Computed values

MACE-MPA-0 (machine-learned potential) predicts that intermetallic SrYAu2Ga2 (P-3m1) has a lowest zone-center optical phonon frequency (negative if imaginary) of 57.41 cm^-1.
r²SCAN gives Sr2Ca2SbBiO (I4mm) (uniaxially strained by +1% along [001]) a lowest zone-center optical phonon frequency (negative if imaginary) of 64.60 cm^-1.
r²SCAN predicts that vacancy-ordered double perovskite Cs2ZrBr6 (Fm-3m) has a lowest zone-center optical phonon frequency (negative if imaginary) of 30.08 cm^-1, an ε_∞ (isotropic average) of 3.218, a static refractive index n(0) averaged over directions of 1.794 and a birefringence Δn (n_e − n_o) of 0.000.
PET-MAD-S 1.6 (machine-learned potential) predicts that intermetallic CaMgZnAl (F-43m) (pressurized to 6 GPa) has a lowest zone-center optical phonon frequency (negative if imaginary) of 126.7 cm^-1.